First-principles data

Calculations on Gd4Fe9Co5 (R-3m, No. 166) with DFT-r2SCAN yield a density of 8.60 g/cc, an energy relative to the most stable decomposition products of 58 meV/atom, a cohesive energy of the solid of 4.62 eV per atom and a DOS at the Fermi level of 0.49 per eV per atom. With DFT-r2SCAN, we obtain for Ca13Ni2Zn4 (Immm, No. 71) a density of 2.47 g/cc, a cohesive energy of the solid of 2.30 eV per atom and a DOS at the Fermi level of 0.77 per eV per atom.